First-principles data

HSE run on Co6Cu (C2/m), (001) surface, 7.3 Å film finished: computed energy band gap = 0.0 eV